Relaxed structures from a DFT study of SiH3CH3 adsorbed on Co/Si-terminated CoSi(100) precovered with 13.7 Si per nm²

They can include metastable forms and reference structures, such as a clean host or a free molecule. Learned potentials proposed many of the starting structures, and made any amorphous part.

A slab (CCo48H6Si65), relaxed in rev-vdW-DF2 with the first 48 atoms held:
120
Lattice="12.4992 0 0 -3.1248 9.3744 0 0 0 27.5" pbc="T T F"
Co 0 2.219 6
Co 6.25 2.219 6
Co 3.125 5.344 6
Co 9.374 5.344 6
Co 0 8.469 6
Co 6.25 8.469 6
Si 0.983 0 6.055
Si 7.232 0 6.055
Si 4.107 3.125 6.055
Si 10.357 3.125 6.055
Si 0.983 6.25 6.055
Si 7.232 6.25 6.055
Si 4.687 0.58 6.874
Si 10.937 0.58 6.874
Co 2.468 1.562 6.929
Co 8.718 1.562 6.929
Si 1.562 3.704 6.874
Si 7.812 3.704 6.874
Co -0.657 4.687 6.929
Co 5.593 4.687 6.929
Si -1.562 6.829 6.874
Si 4.687 6.829 6.874
Co 2.468 7.812 6.929
Co 8.718 7.812 6.929
Co 4.687 2.468 8.21
Co 10.937 2.468 8.21
Co 1.562 5.593 8.21
Co 7.812 5.593 8.21
Co -1.562 8.718 8.21
Co 4.687 8.718 8.21
Si 0.58 1.562 8.264
Si 6.829 1.562 8.264
Si 3.704 4.687 8.264
Si 9.954 4.687 8.264
Si 0.58 7.812 8.264
Si 6.829 7.812 8.264
Co 5.344 0 9.138
Co 11.594 0 9.138
Si 3.125 0.983 9.084
Si 9.374 0.983 9.084
Co 2.219 3.125 9.138
Co 8.469 3.125 9.138
Si 0 4.107 9.084
Si 6.25 4.107 9.084
Co -0.906 6.25 9.138
Co 5.344 6.25 9.138
Si 3.125 7.232 9.084
Si 9.374 7.232 9.084
Co 0.012 2.221 10.406
Co 6.267 2.22 10.405
Co 3.123 5.335 10.437
Co 9.372 5.335 10.434
Co -0.006 8.461 10.431
Co 6.243 8.455 10.428
Si 0.985 0.014 10.506
Si 7.237 0.012 10.505
Si 4.12 3.125 10.47
Si 10.363 3.135 10.482
Si 0.979 6.243 10.487
Si 7.232 6.239 10.478
Si 4.694 0.584 11.262
Si 10.939 0.588 11.262
Si 1.556 3.69 11.298
Si 7.809 3.679 11.304
Co -0.651 4.704 11.349
Co 5.609 4.696 11.349
Si 4.681 6.845 11.296
Si -1.572 6.856 11.294
Co 2.491 7.808 11.31
Co 8.738 7.799 11.308
Co 2.447 1.575 11.362
Co 8.695 1.571 11.374
Co 4.721 2.451 12.581
Co 10.963 2.465 12.587
Si 3.737 4.612 12.677
Co 1.524 5.503 12.655
Co 7.803 5.492 12.66
Si 0.609 7.763 12.733
Si 6.845 7.756 12.716
Co 4.72 8.743 12.725
Co -1.531 8.774 12.729
Si 0.593 1.608 12.845
Si 9.993 4.64 12.752
Si 6.853 1.587 12.858
Co 8.469 9.268 13.422
Si 3.238 0.923 13.453
Si 9.488 0.921 13.46
Co -0.963 6.297 13.498
Co 5.287 6.284 13.546
Si 9.33 7.138 13.455
Si 3.078 7.186 13.462
Co 2.218 9.283 13.45
Si 6.184 4.035 13.591
Si -0.028 4.069 13.59
Co 2.267 3.085 13.69
Co 8.476 3.108 13.723
Si 2.767 5.234 14.823
Si 8.382 5.226 14.92
Si -0.86 7.928 15.121
Si 5.422 7.916 15.137
Si 0.455 0.117 15.197
Si 3.543 9.369 15.269
Si 7.389 9.3 15.525
Si 9.726 2.202 15.617
Si 3.458 2.257 15.618
Si -1.862 5.792 15.632
Si 1.117 9.312 15.559
Si 7.424 2.218 15.69
Si 1.151 2.373 15.687
Si -0.873 3.632 15.81
Si 6.146 5.704 15.751
Si 5.459 3.502 15.928
H 0.891 6.453 17.291
H 3.913 6.786 17.808
H 1.942 4.487 18.229
Si 1.668 5.939 18.462
C 3.263 6.9 18.689
H 3.058 7.973 18.824
H 3.815 6.541 19.569
H 0.8 6.063 19.675

A slab (CCo48H6Si65), relaxed in rev-vdW-DF2 with the first 48 atoms held:
120
Lattice="12.4992 0 0 -3.1248 9.3744 0 0 0 27.5" pbc="T T F"
Co 0 2.219 6
Co 6.25 2.219 6
Co 3.125 5.344 6
Co 9.374 5.344 6
Co 0 8.469 6
Co 6.25 8.469 6
Si 0.983 0 6.055
Si 7.232 0 6.055
Si 4.107 3.125 6.055
Si 10.357 3.125 6.055
Si 0.983 6.25 6.055
Si 7.232 6.25 6.055
Si 4.687 0.58 6.874
Si 10.937 0.58 6.874
Co 2.468 1.562 6.929
Co 8.718 1.562 6.929
Si 1.562 3.704 6.874
Si 7.812 3.704 6.874
Co -0.657 4.687 6.929
Co 5.593 4.687 6.929
Si -1.562 6.829 6.874
Si 4.687 6.829 6.874
Co 2.468 7.812 6.929
Co 8.718 7.812 6.929
Co 4.687 2.468 8.21
Co 10.937 2.468 8.21
Co 1.562 5.593 8.21
Co 7.812 5.593 8.21
Co -1.562 8.718 8.21
Co 4.687 8.718 8.21
Si 0.58 1.562 8.264
Si 6.829 1.562 8.264
Si 3.704 4.687 8.264
Si 9.954 4.687 8.264
Si 0.58 7.812 8.264
Si 6.829 7.812 8.264
Co 5.344 0 9.138
Co 11.594 0 9.138
Si 3.125 0.983 9.084
Si 9.374 0.983 9.084
Co 2.219 3.125 9.138
Co 8.469 3.125 9.138
Si 0 4.107 9.084
Si 6.25 4.107 9.084
Co -0.906 6.25 9.138
Co 5.344 6.25 9.138
Si 3.125 7.232 9.084
Si 9.374 7.232 9.084
Co 0.012 2.221 10.406
Co 6.267 2.22 10.405
Co 3.123 5.335 10.436
Co 9.372 5.335 10.434
Co -0.006 8.46 10.431
Co 6.243 8.455 10.428
Si 0.985 0.014 10.506
Si 7.237 0.011 10.505
Si 4.12 3.125 10.469
Si 10.363 3.135 10.482
Si 0.979 6.243 10.487
Si 7.231 6.239 10.478
Si 4.694 0.583 11.262
Si 10.939 0.588 11.262
Si 1.556 3.69 11.298
Si 7.809 3.679 11.304
Co -0.651 4.705 11.349
Co 5.609 4.696 11.349
Si 4.681 6.845 11.296
Si -1.572 6.856 11.294
Co 2.491 7.808 11.311
Co 8.738 7.799 11.308
Co 2.447 1.575 11.362
Co 8.695 1.571 11.374
Co 4.721 2.451 12.579
Co 10.963 2.465 12.587
Si 3.737 4.611 12.675
Co 1.525 5.504 12.655
Co 7.803 5.492 12.661
Si 0.609 7.762 12.733
Si 6.844 7.756 12.716
Co 4.72 8.743 12.725
Co -1.531 8.774 12.729
Si 0.593 1.607 12.845
Si 9.992 4.641 12.752
Si 6.853 1.587 12.858
Co 8.469 9.268 13.423
Si 3.237 0.922 13.452
Si 9.488 0.921 13.46
Co -0.964 6.297 13.499
Co 5.286 6.284 13.547
Si 9.33 7.138 13.455
Si 3.078 7.186 13.463
Co 2.217 9.283 13.451
Si 6.184 4.035 13.591
Si -0.027 4.069 13.588
Co 2.267 3.084 13.687
Co 8.476 3.108 13.722
Si 2.773 5.23 14.822
Si 8.384 5.224 14.92
Si -0.861 7.931 15.12
Si 5.421 7.915 15.139
Si 0.454 0.119 15.199
Si 3.542 9.368 15.271
Si 7.388 9.3 15.525
Si 9.726 2.202 15.617
Si 3.459 2.26 15.615
Si -1.862 5.794 15.636
Si 1.116 9.313 15.559
Si 7.423 2.217 15.689
Si 1.151 2.375 15.688
Si 6.15 5.703 15.748
Si -0.874 3.632 15.807
Si 5.46 3.503 15.929
H 0.918 6.462 17.178
H 3.93 6.534 17.863
H 1.696 4.528 18.398
Si 1.568 6.018 18.451
H 3.152 7.928 18.649
C 3.244 6.832 18.67
H 0.655 6.376 19.58
H 3.698 6.543 19.63

A slab (CCo48H6Si65), relaxed in rev-vdW-DF2 with the first 48 atoms held:
120
Lattice="12.4992 0 0 -3.1248 9.3744 0 0 0 27.5" pbc="T T F"
Co 0 2.219 6
Co 6.25 2.219 6
Co 3.125 5.344 6
Co 9.374 5.344 6
Co 0 8.469 6
Co 6.25 8.469 6
Si 0.983 0 6.055
Si 7.232 0 6.055
Si 4.107 3.125 6.055
Si 10.357 3.125 6.055
Si 0.983 6.25 6.055
Si 7.232 6.25 6.055
Si 4.687 0.58 6.874
Si 10.937 0.58 6.874
Co 2.468 1.562 6.929
Co 8.718 1.562 6.929
Si 1.562 3.704 6.874
Si 7.812 3.704 6.874
Co -0.657 4.687 6.929
Co 5.593 4.687 6.929
Si -1.562 6.829 6.874
Si 4.687 6.829 6.874
Co 2.468 7.812 6.929
Co 8.718 7.812 6.929
Co 4.687 2.468 8.21
Co 10.937 2.468 8.21
Co 1.562 5.593 8.21
Co 7.812 5.593 8.21
Co -1.562 8.718 8.21
Co 4.687 8.718 8.21
Si 0.58 1.562 8.264
Si 6.829 1.562 8.264
Si 3.704 4.687 8.264
Si 9.954 4.687 8.264
Si 0.58 7.812 8.264
Si 6.829 7.812 8.264
Co 5.344 0 9.138
Co 11.594 0 9.138
Si 3.125 0.983 9.084
Si 9.374 0.983 9.084
Co 2.219 3.125 9.138
Co 8.469 3.125 9.138
Si 0 4.107 9.084
Si 6.25 4.107 9.084
Co -0.906 6.25 9.138
Co 5.344 6.25 9.138
Si 3.125 7.232 9.084
Si 9.374 7.232 9.084
Co 0.011 2.221 10.406
Co 6.267 2.22 10.406
Co 3.124 5.334 10.438
Co 9.371 5.335 10.434
Co -0.006 8.462 10.431
Co 6.243 8.455 10.428
Si 0.985 0.014 10.506
Si 7.237 0.012 10.505
Si 4.119 3.126 10.472
Si 10.362 3.135 10.482
Si 0.98 6.242 10.486
Si 7.231 6.239 10.479
Si 4.696 0.584 11.262
Si 10.939 0.589 11.262
Si 1.556 3.689 11.297
Si 7.809 3.679 11.305
Co -0.651 4.704 11.347
Si 4.681 6.845 11.296
Si -1.573 6.857 11.292
Co 2.491 7.807 11.309
Co 8.737 7.8 11.307
Co 2.448 1.576 11.363
Co 8.695 1.572 11.373
Co 5.607 4.697 11.353
Co 4.722 2.451 12.583
Co 10.962 2.466 12.589
Si 3.736 4.614 12.688
Co 1.522 5.501 12.654
Co 7.805 5.493 12.659
Si 0.611 7.763 12.73
Si 6.845 7.757 12.717
Co 4.721 8.742 12.723
Co -1.53 8.775 12.728
Si 0.593 1.609 12.844
Si 9.993 4.642 12.752
Si 6.855 1.586 12.861
Co 2.219 9.279 13.449
Co 8.471 9.269 13.42
Si 3.239 0.92 13.452
Si 9.487 0.921 13.46
Co -0.96 6.299 13.491
Co 5.287 6.285 13.549
Si 9.331 7.14 13.453
Si 3.082 7.18 13.46
Si 6.187 4.037 13.591
Si -0.032 4.069 13.591
Co 2.267 3.085 13.691
Co 8.478 3.11 13.725
Si 2.721 5.231 14.832
Si 8.382 5.231 14.922
Si -0.857 7.925 15.121
Si 5.421 7.911 15.147
Si 0.459 0.115 15.195
Si 3.546 9.367 15.267
Si 7.388 9.302 15.518
Si 9.727 2.202 15.619
Si 3.463 2.258 15.613
Si -1.852 5.786 15.615
Si 1.121 9.311 15.558
Si 7.427 2.212 15.688
Si 1.155 2.371 15.69
Si -0.868 3.628 15.815
Si 6.142 5.702 15.755
Si 5.466 3.499 15.922
H 8.087 7.33 17.84
H 8.901 4.37 17.889
H 9.687 7.252 18.611
C 8.623 7.006 18.746
Si 8.387 5.17 19.048
H 6.941 4.834 19.222
H 8.239 7.594 19.592
H 9.129 4.729 20.267

A slab (CCo48H6Si65), relaxed in rev-vdW-DF2 with the first 48 atoms held:
120
Lattice="12.4992 0 0 -3.1248 9.3744 0 0 0 27.5" pbc="T T F"
Co 0 2.219 6
Co 6.25 2.219 6
Co 3.125 5.344 6
Co 9.374 5.344 6
Co 0 8.469 6
Co 6.25 8.469 6
Si 0.983 0 6.055
Si 7.232 0 6.055
Si 4.107 3.125 6.055
Si 10.357 3.125 6.055
Si 0.983 6.25 6.055
Si 7.232 6.25 6.055
Si 4.687 0.58 6.874
Si 10.937 0.58 6.874
Co 2.468 1.562 6.929
Co 8.718 1.562 6.929
Si 1.562 3.704 6.874
Si 7.812 3.704 6.874
Co -0.657 4.687 6.929
Co 5.593 4.687 6.929
Si -1.562 6.829 6.874
Si 4.687 6.829 6.874
Co 2.468 7.812 6.929
Co 8.718 7.812 6.929
Co 4.687 2.468 8.21
Co 10.937 2.468 8.21
Co 1.562 5.593 8.21
Co 7.812 5.593 8.21
Co -1.562 8.718 8.21
Co 4.687 8.718 8.21
Si 0.58 1.562 8.264
Si 6.829 1.562 8.264
Si 3.704 4.687 8.264
Si 9.954 4.687 8.264
Si 0.58 7.812 8.264
Si 6.829 7.812 8.264
Co 5.344 0 9.138
Co 11.594 0 9.138
Si 3.125 0.983 9.084
Si 9.374 0.983 9.084
Co 2.219 3.125 9.138
Co 8.469 3.125 9.138
Si 0 4.107 9.084
Si 6.25 4.107 9.084
Co -0.906 6.25 9.138
Co 5.344 6.25 9.138
Si 3.125 7.232 9.084
Si 9.374 7.232 9.084
Co 0.012 2.222 10.406
Co 6.267 2.219 10.405
Co 3.123 5.334 10.436
Co 9.372 5.336 10.434
Co -0.006 8.46 10.431
Co 6.243 8.455 10.429
Si 0.985 0.014 10.505
Si 7.237 0.011 10.505
Si 4.12 3.124 10.468
Si 10.363 3.135 10.482
Si 0.979 6.242 10.488
Si 7.232 6.24 10.478
Si 4.694 0.583 11.261
Si 10.939 0.588 11.263
Si 1.556 3.69 11.298
Si 7.81 3.679 11.304
Co 5.611 4.696 11.347
Si 4.681 6.845 11.297
Si -1.573 6.856 11.294
Co 2.491 7.807 11.311
Co 8.737 7.801 11.309
Co 2.446 1.575 11.362
Co 8.696 1.571 11.373
Co -0.651 4.705 11.35
Co 4.721 2.45 12.578
Co 10.963 2.466 12.588
Si 3.737 4.609 12.669
Co 1.526 5.504 12.657
Co 7.803 5.493 12.66
Si 0.608 7.761 12.733
Si 6.843 7.757 12.719
Co 4.719 8.743 12.728
Co -1.532 8.773 12.729
Si 0.592 1.608 12.845
Si 9.992 4.641 12.754
Si 6.853 1.586 12.856
Co 2.216 9.284 13.45
Co 8.469 9.269 13.424
Si 3.236 0.923 13.451
Si 9.487 0.922 13.459
Co -0.966 6.297 13.499
Co 5.288 6.282 13.547
Si 9.328 7.139 13.455
Si 3.077 7.186 13.465
Si 6.184 4.035 13.587
Si -0.026 4.069 13.59
Co 2.267 3.083 13.69
Co 8.475 3.108 13.723
Si 2.808 5.231 14.822
Si 8.374 5.225 14.921
Si -0.868 7.94 15.112
Si 5.42 7.907 15.149
Si 0.445 0.126 15.208
Si 3.545 9.366 15.266
Si 7.385 9.3 15.525
Si 9.726 2.204 15.616
Si 3.455 2.259 15.619
Si -1.873 5.802 15.635
Si 1.115 9.316 15.554
Si 7.424 2.215 15.69
Si 1.147 2.384 15.691
Si -0.878 3.642 15.81
Si 6.14 5.7 15.76
Si 5.458 3.498 15.92
H 1.006 6.255 16.921
Si 1.297 6.527 18.364
H 2.659 7.137 18.448
H -0.014 8.635 18.579
H -1.01 7.218 18.991
H 1.317 5.209 19.073
C -0.009 7.662 19.094
H 0.178 7.844 20.162
